Computed values

cluster of 4 Ta atoms on the clean β-Si$_3$N$_4$(0001) surface, minimum-energy configuration found, non-reacted with the surface by rev-vdW-DF2 (remark: the same calculation in r2SCAN+rVV10 missed its lab check; an atom lies within the surface; the intact adatom is only metastable; rests on an intact structure that is metastable against reacting with the surface; a cluster fell apart in this method; the surface is metastable, as it has a lower form) -> binding energy per atom against isolated adatoms (positive if bound) -0.63 eV, energy to detach one atom as an isolated adatom -0.59 eV
Sb_2 on unpassivated Si(100) p(2×2) (buckled-dimer reconstruction), minimum-energy configuration found, non-reacted with the surface by PBEsol (remark: the same calculation in r2SCAN+rVV10 missed its lab check; the intact adatom is only metastable) -> binding energy per atom against isolated adatoms (positive if bound) 0.67 eV, energy to detach one atom as an isolated adatom 1.34 eV
Pt2 cluster adsorbed on clean RuAl(110), minimum-energy configuration found, non-reacted with the surface by r2SCAN+rVV10 (remark: this method missed its lab check; the program warned about an electronic state; the slab's magnetism may be an artefact) -> binding energy per atom against isolated adatoms (positive if bound) -0.02 eV, energy to detach one atom as an isolated adatom -0.04 eV, energy per atom relative to the bulk metal 0.29 eV, binding energy per atom against free atoms (positive if bound) 5.82 eV
Bi2 cluster adsorbed on clean GaAs(110), minimum-energy configuration found, non-reacted with the surface by PBEsol (remark: the same calculation in r2SCAN+rVV10 missed its lab check) -> binding energy per atom against isolated adatoms (positive if bound) 0.33 eV, energy to detach one atom as an isolated adatom 0.66 eV, binding energy per atom against free atoms (positive if bound) 2.46 eV
Bi_6 on Mo(110)-(2×1)-O (0.5 ML, threefold hollow sites), minimum-energy configuration found, non-reacted with the surface by PBEsol (remark: the same calculation in r2SCAN+rVV10 missed its lab check; a larger cell may hold a lower, longer shape; the flat form isn't level) -> binding energy per atom against isolated adatoms (positive if bound) -0.13 eV, binding energy per atom against free atoms (positive if bound) 3.14 eV, energy to split into adsorbed clusters of 4 and 2 atoms 0.01 eV, energy to split into adsorbed clusters of 3 and 3 atoms -0.63 eV
Ru4 cluster adsorbed on monolayer MoTe$_2$, minimum-energy configuration found, non-reacted with the surface by r2SCAN+rVV10 (remark: this method missed its lab check; an atom lies within the surface; includes the cost of raising sunken adatoms to the surface; rests on an intact structure that is metastable against reacting with the surface) -> binding energy per atom against isolated adatoms (positive if bound) -0.35 eV, energy to detach one atom as an isolated adatom 0.82 eV
Au_n cluster (n = 3) on silylated α-cristobalite SiO$_2$(101) (OSiMe3 coverage 2.4 nm⁻², OH coverage 2.4 nm⁻²), minimum-energy configuration found, non-reacted with the surface by PBEsol (remark: the same calculation in r2SCAN+rVV10 missed its lab check; may include a change of the surface itself; an atom lies within the surface) -> binding energy per atom against isolated adatoms (positive if bound) 1.40 eV, energy to detach one atom as an isolated adatom 0.91 eV, energy per atom relative to the bulk metal 1.91 eV, binding energy per atom against free atoms (positive if bound) 1.82 eV
6-atom Sb cluster on the Rh(111) surface, minimum-energy configuration found, non-reacted with the surface by PBEsol (remark: the same calculation in r2SCAN+rVV10 missed its lab check; a larger cell may hold a lower, longer shape) -> binding energy per atom against isolated adatoms (positive if bound) -0.12 eV, energy to detach one atom as an isolated adatom -0.45 eV, binding energy per atom against free atoms (positive if bound) 4.89 eV, energy to split into adsorbed clusters of 4 and 2 atoms -0.59 eV, energy to split into adsorbed clusters of 3 and 3 atoms -0.67 eV
Ag_2 cluster supported on bare rutile TiO$_2$(110), minimum-energy configuration found, non-reacted with the surface by HSE06+D3(BJ)//r2SCAN+rVV10 (remark: the same calculation in r2SCAN+rVV10 missed its lab check; the program warned about an electronic state; depends on the slab's thickness) -> binding energy per atom against isolated adatoms (positive if bound) 1.00 eV, energy to detach one atom as an isolated adatom 2.01 eV
Re6 cluster adsorbed on clean TaC(100), minimum-energy configuration found, non-reacted with the surface by r2SCAN+rVV10 (remark: this method missed its lab check) -> binding energy per atom against isolated adatoms (positive if bound) 1.94 eV, energy to detach one atom as an isolated adatom 1.94 eV, energy per atom relative to the bulk metal 1.70 eV, binding energy per atom against free atoms (positive if bound) 6.26 eV, energy to split into adsorbed clusters of 4 and 2 atoms 2.20 eV, energy to split into adsorbed clusters of 3 and 3 atoms 3.52 eV
a 3-atom In cluster on monolayer 1T-PtSe2, lowest form found, unreacted with the surface by r2SCAN+rVV10 (remark: this method missed its lab check) -> binding energy per atom against isolated adatoms (positive if bound) 0.08 eV, energy to detach one atom as an isolated adatom 0.22 eV, binding energy per atom against free atoms (positive if bound) 1.90 eV
Mg6 cluster adsorbed on monolayer MoSe$_2$, minimum-energy configuration found, non-reacted with the surface by PBEsol (remark: the same calculation in r2SCAN+rVV10 missed its lab check; a larger cell may hold a lower, longer shape; rests on an intact structure that is metastable against reacting with the surface) -> binding energy per atom against isolated adatoms (positive if bound) 0.45 eV, energy to detach one atom as an isolated adatom 0.49 eV, energy per atom relative to the bulk metal 0.83 eV, binding energy per atom against free atoms (positive if bound) 0.89 eV, energy to split into adsorbed clusters of 4 and 2 atoms 0.82 eV, energy to split into adsorbed clusters of 3 and 3 atoms 0.62 eV